gaseous S2F2⁺, doublet, cation of: disulfur difluoride / ωB97X-D3(BJ) / S-F bond length 1.557 Å / S-S distance 1.958 Å